Computed values

## H atom transfer from adsorbed CHNH to the Si-terminated Mo3Si(110) surface, leaving CNH*
RPBE//rev-vdW-DF2 results
remark: not checked against measurements
reaction energy (each species adsorbed separately): 0.53 eV

## SiOCH model surface of methylated a-SiO2 (2.8 Si-CH3/nm², 1.4 OH/nm²), reaction HexSH → C6H13S* + H* (by S-H scission, opening one of the surface's Si-O bonds; HexSH = hexanethiol), 1.45 nm² cell
r2SCAN+rVV10 results
remark: not checked against measurements; one patch of a glass that a learned potential made; the slab may have a lower form
reaction energy (from the separated reactants to the adsorbed products): 0.94 eV

## the reaction BHCl2* → BCl2* + H* on Cu(111)
optB88-vdW//rev-vdW-DF2 results
remark: not checked against measurements
reaction energy (each species adsorbed separately): 0.28 eV

## FSG dielectric (SiOF) with [F] = 7 at.% (Si36F8O68), reaction Si-F + HCl → Si-Cl + HF of one molecule with one Si-F bond, at one 1.57 Å bond picked as typical, with the attacked Si bonded to 1 F and 3 O, and the leaving F to 1 Si
r2SCAN on r2SCAN+rVV10 geometries results
remark: the same calculation in r2SCAN+rVV10 missed its lab check on reaction energies; the glass is a bond-switching model
reaction energy (from the free gas and the empty glass, with the by-product removed to the gas, negative if favourable): 0.77 eV

## IrH(PF3)4* + H* → Ir(PF3)4* + H2* step on the (110) surface of IrAl with mixed Al/Ir termination
optB88-vdW//rev-vdW-DF2 results
remark: this method puts whole depositions too far uphill
reaction energy (each species adsorbed separately): 0.10 eV

## Si36N22C28H54 model of a-SiCN:H at 39 at% H, reaction Si-N + H2O → Si-OH + H-N of one molecule with one Si-N bond, lowest found in a search over such bonds
r2SCAN on r2SCAN+rVV10 geometries results
remark: the same calculation in r2SCAN+rVV10 missed its lab check on reaction energies; the glass is a bond-switching model
reaction energy (from the free gas and the empty glass, negative if favourable): -1.59 eV

## Ru (0001), bare, reaction Hf(MeCp)2Me(OMe) → C14H19HfO* + H* (by C-H scission; Hf(MeCp)2Me(OMe) = methoxo(methyl)bis(methylcyclopentadienyl)hafnium) at a full inhibitor layer of trimethoxy(propyl)silane (bound by Si(nPr)(OMe)3 → SiC6H15O3* + ½ H2; 1.9 per nm²), 1.57 nm² cell
r2SCAN+rVV10 results
remark: not checked against measurements; a product has no bond to the surface, and might desorb
reaction energy (from the separated reactants to the adsorbed products): 0.42 eV

## Cu2O(100) with 5.6 bridging OH per 100 Å² (model for the native oxide on copper), reaction O-H* + HfCl4 → O-HfCl3* + HCl, 1.43 nm² cell
HSE06-D3(BJ)//r2SCAN+rVV10 results
remark: not checked against measurements
reaction energy (from the separated reactants to the adsorbed products): -0.95 eV
reaction energy (from the separated reactants to the separated products): -0.97 eV
desorption energy of the gaseous product: -0.02 eV

## elementary step N(CH3)3* → CH3N(CH2)CH3* + H* on the Al-terminated (110) surface of γ-TiAl
RPBE//rev-vdW-DF2 results
remark: not checked against measurements
reaction energy (each species adsorbed separately): 0.24 eV

## a-Al2O3 slab with 7.2 surface OH per nm², reaction O-H* + MoO2Br2 → O-MoO2Br* + HBr at a full inhibitor layer of acetylacetone (enol) (bound by Hacac + OH* → C5H7O2* + H2O; 3.6 per nm²), less one molecule per cell,, 1.11 nm² cell
optB88-vdW//r2SCAN+rVV10 results
remark: not checked against measurements; one patch of a glass that a learned potential made; the slab has a lower form
reaction energy (from the separated reactants to the adsorbed products): -0.82 eV
reaction energy (from the separated reactants to the separated products): -0.77 eV

## bare Mo(110), reaction C5H7O2* + H2O → Hacac + OH* at a full inhibitor layer of acetylacetone (enol) (bound by Hacac → C5H7O2* + ½ H2; 3.3 per nm²), 1.54 nm² cell
rev-vdW-DF2//r2SCAN+rVV10 results
remark: r2SCAN+rVV10 missed its lab check on layers' densities and losses; the reference surface relaxed to a lower form
reaction energy (from the separated reactants to the adsorbed products): 0.19 eV
reaction energy (from the separated reactants to the separated products): 1.56 eV
reaction energy (from the separated reactants to the separated products, with the surface annealed): 0.84 eV
desorption energy of the gaseous product: 1.37 eV

## Si(111) terminated with one H per outermost Si atom, etch step (*Si)GeI3 + H(g) → *Si• + GeHI3(g) (H• breaking the last Ge-Si back bond, from the Ge side), 1.15 nm² cell
HSE06-D3(BJ)//r2SCAN+rVV10 results
remark: not checked against measurements; its electronic state is in doubt
reaction energy (from the separated reactants to the adsorbed products, before desorption): -0.80 eV
desorption energy of the gaseous product: 0.72 eV

## decomposition of surface-bound SiCl2CH3 to surface-bound CH3 and SiCl2 on silicon-terminated tetragonal MoSi2(112)
rev-vdW-DF2 results
remark: not checked against measurements
reaction energy (each species adsorbed separately): -0.14 eV

## amorphous Si3N4 surface with 4.3 F/nm² and 4.3 NH/nm², etch step (*N)2SiF2 + HF(g) → (*N)SiF3 + *NH (HF breaking the Si-N back bond; once the site has reacted with 1 HF), at the Si that starts bonded to F at 1.58, F at 1.58, N at 1.72 and N at 1.74 Å, whose 1.72 Å bond breaks, 1.16 nm² cell
rev-vdW-DF2//r2SCAN+rVV10 results
remark: not checked against measurements; its edge-sharing tetrahedra may be unusually reactive; one patch of a glass that a learned potential made; one site of one small amorphous model; the surface is metastable, as it has a lower form
reaction energy (from the separated reactants to the product): -0.90 eV

## F atom transfer from adsorbed SiCl3F to the Si-terminated (112) surface of tetragonal WSi2, leaving SiCl3*
rev-vdW-DF2 results
remark: not checked against measurements
reaction energy (each species adsorbed separately): -1.28 eV

## the reaction SiH2F2* → SiHF2* + H* on Si/Ti-terminated C54-TiSi2(131) (axes a < b < c)
optB88-vdW//rev-vdW-DF2 results
remark: not checked against measurements
reaction energy (each species adsorbed separately): -0.46 eV

## H atom transfer from adsorbed SiH3CH3 to the Si-terminated NiSi2(111) surface, leaving SiH2CH3*
r2SCAN+rVV10//rev-vdW-DF2 results
remark: not checked against measurements
reaction energy (each species adsorbed separately): -0.98 eV

## the reaction SiBrCl3* → SiCl3* + Br* on Si-terminated TaSi2(10-12)
optB88-vdW//rev-vdW-DF2 results
remark: not checked against measurements
reaction energy (each species adsorbed separately): -1.12 eV

## hydroxylated m-ZrO2(001) with 7.5 bridging OH groups per nm², reaction O-H* + Hf(NMe2)4 → O-Hf(NMe2)3* + HNMe2 (first ligand exchange), 1.07 nm² cell
rev-vdW-DF2//r2SCAN+rVV10 results
remark: not checked against measurements
reaction energy (from the separated reactants to the separated products): -1.90 eV
reaction energy (from the separated reactants to the separated products, at the best site found): -2.37 eV
reaction energy (from the separated reactants to the adsorbed products, before desorption): -2.38 eV
desorption energy of the gaseous product: 0.48 eV

## a-HfO2 slab with 6.7 surface OH per nm², reaction O-H* + Hf(NMe2)4 → O-Hf(NMe2)3* + HNMe2 (Hf(NMe2)4 = tetrakis(dimethylamido)hafnium) at a full inhibitor layer of hexanethiol (bound by HexSH + OH* → C6H13S* + H2O; 4.2 per nm²), less one molecule per cell,, 1.19 nm² cell
r2SCAN+rVV10 results
remark: not checked against measurements; one patch of a glass that a learned potential made
reaction energy (from the separated reactants to the adsorbed products): 0.28 eV

## Al(N(CH3)2)Cl2(ad) dissociation to Al(N(CH3)2)Cl(ad) + Cl(ad) over Al3Ta(110) (Al termination)
optB88-vdW//rev-vdW-DF2 results
remark: this method puts whole depositions too far uphill
reaction energy (each species adsorbed separately): 0.53 eV

## clean NiAl(110), reaction HfCl4 → HfCl3* + Cl* at a full inhibitor layer of aniline (bound by aniline → C6H6N* + ½ H2; 4.3 per nm²), less one molecule per cell,, 0.92 nm² cell
r2SCAN+rVV10 results
remark: not checked against measurements
reaction energy (from the separated reactants to the adsorbed products): -0.65 eV

## CHCHCHCHCH* dissociation into CHCHCH* and C2H2* on the Ni/Si-terminated NiSi(111) surface
r2SCAN+rVV10//rev-vdW-DF2 results
remark: not checked against measurements
reaction energy (each species adsorbed separately): -0.75 eV

## surface reaction MoO2Cl2(ads) → MoOCl2(ads) + O(ads) on the Mo/N-terminated (001) plane of β-Mo2N
RPBE//rev-vdW-DF2 results
remark: this method puts whole depositions too far uphill
reaction energy (each species adsorbed separately): 1.20 eV